the first transition state for hydrolysis of the Si-N bond of the SiCN cluster model SiF3-NHCH3 in aqueous solution (3 further explicit waters, in pure water, associative path; at this point: Si-O forms) was studied in B3LYP-D4/C-PCM, where its Si–N distance to the leaving group equals 1.658 Å, its imaginary frequency magnitude equals 41 cm-1, its bond-forming Si–O distance equals 3.209 Å and its angle between the incoming and leaving groups at the reaction center equals 75 degrees.

Within ωB97M-V/SMD//B3LYP-D4, Ge–O bond cleavage in Ge(OH)3-OGe(OH)3 (a cluster model of GeO2) by HF2⁻ in aqueous solution (associative pathway, 2 additional explicit waters, etchant concentration 1 mol/L) (remark: this method missed its lab check) is found to have a ΔG(separated reactants → reactant complex) at 25 °C of -2.7 kJ mol⁻¹, an activation free energy ΔG‡ from the isolated reactants to TS1 at 25 °C (H transfer with formation of the Ge-F bond) of 6.0 kJ mol⁻¹, a relative Gibbs energy of the intermediate adduct (25 °C, separated reactants taken as zero) of -0.1 kJ mol⁻¹, a Gibbs free energy of TS2 (Ge–O bond cleavage with H transfer) relative to the separated reactants at 25 °C of 10.6 kJ mol⁻¹ and a product-complex free energy at 25 °C, referenced to the free reactants of -24.7 kJ mol⁻¹.

gaseous AsMe2(NHtBu) (name: (tert-butylamino)dimethylarsine) was studied in binary-encounter-Bethe (BEB) theory on Hartree-Fock orbitals with an ωB97M-V threshold (remark: not checked against measurements), where its electron energy at the ionization cross section maximum equals 72 eV.

Within PBEsol ΔSCF on r2SCAN+rVV10 geometries, an O atom (in CHO; bonded to C, and to Si of the surface) of reacted CO (turned into CH2NO (with NH2 from the slab, on Si)) on α-cristobalite SiO2(101) with a surface NH2 density of 4.9 nm⁻² (adsorbed at a surface density of 0.61 × 10¹⁴ per cm²) (remark: its lab check passed, but had no case like this; one of several forms of this termination; the surface is metastable, as it has a lower form; other products may be lower) is found to have an O 1s BE (vs. E_vac of the adsorbate-free surface, one-point calibration to experiment) of 537.45 eV and an O 1s CLS relative to the substrate component of 1.10 eV.

Within HSE06 on r2SCAN geometries, an O atom (of a hydroxyl; neighbours Ga at 2.02 Å (which has 5 O), In at 2.14 Å (4 O), In at 2.48 Å (6 O); H at 0.977 Å; 0.98 Å from the defect) at interstitial H (charge -1; as a hydroxyl; nearest metals Ga at 2.5 Å, In at 2.5 Å, In at 2.9 Å, In at 2.9 Å and Ga at 2.9 Å) in a-In-Ga-O (cation ratio In:Ga = 2:1) (remark: such values missed their lab check; a learned potential made the glass; metals trap two of the electrons, and in HSE06 such forms are almost never as stable as charge +1; includes a lasting rearrangement of the glass) is found to have an electric quadrupole coupling constant C_Q of the O-17 nucleus of -5.98 MHz and an asymmetry parameter η of the electric field gradient tensor of 0.55.

*Si2H6 → *SiH3SiH2 + *H on Mo(321) predosed with chlorine to 7.2 atoms nm⁻² (cell cross-section 1.11 nm^2) was studied in r2SCAN+rVV10//rev-vdW-DF2 (remark: the same calculation in rev-vdW-DF2 missed its lab check on clean surfaces' barriers; the layer rearranges into a higher form than its reference, and a lower one may exist), where its E_TS relative to the gas-phase reactant equals -1.09 eV.

ZrCl4 on AlN(10-10) with every surface Al bonded to one F and every surface N bonded to one H (1.08 intact molecules per nm²) was studied in ωB97M-V//r2SCAN+rVV10 (remark: not checked against measurements), where its adsorption energy, negative when adsorption is favourable equals -1.49 eV.

Within r2SCAN with semicore states, a Zn atom (bonded to 4 O at 1.91 to 2.14 Å) in amorphous Ga-Zn oxide (Ga:Zn = 1:1) (defect-free, quenched sample 8) (remark: such values missed their lab check; a learned potential made the glass) is found to have a C_Q(⁶⁷Zn) of 29.4 MHz.

the abstraction CoH(PF3)4(g) + H(g) → Co(PF3)4(g) + H2(g) was studied in ωB97X-D3(BJ), where its ΔS_rxn at 298 K and 1 bar equals 38.4 J/(mol K) and its change in zero-point energy on reaction equals 2.3 kJ mol⁻¹.

non-centrosymmetric orthorhombic Pca21 ZrO2 with S on 1.56% of the anion positions (zero stress, Zr32O63S supercell, homogeneous switching via Pbcm with O atoms crossing the cation planes) was studied in LDA (remark: the same calculation in r2SCAN+rVV10 missed its lab check; real films switch at far lower fields), where its intrinsic coercive field from the maximum slope of the switching path, forward equals 13.2 MV/cm and its intrinsic E_c from the steepest slope of the path (backward) equals 13.2 MV/cm.

the [TiF3(H2O)3]⁺/⁰ couple in water was studied in r2SCAN-D4/SMD//B3LYP-D4 with 12 explicit outer waters (remark: the method's mean absolute error on like measurements is 0.30 V), where its standard half-cell reduction potential versus SHE equals -0.43 V.

The Au interstitial in GaN (gallium nitride) (charge +2, spin 1/2, about Cs symmetry, nucleus: Ga with 4 N at 1.95 to 1.98 Å, 2.75 Å from the atom with the most spin) was studied in r2SCAN on HSE06 geometries (remark: the isotropic part lacks core polarization; in a test radical the isotropic part was over 25% off the all-electron value), where its ⁶⁹Ga isotropic hyperfine coupling equals -15.2 MHz and its axial hyperfine coupling constant b of ⁶⁹Ga (with A∥ = a + 2b) equals 0.47 MHz.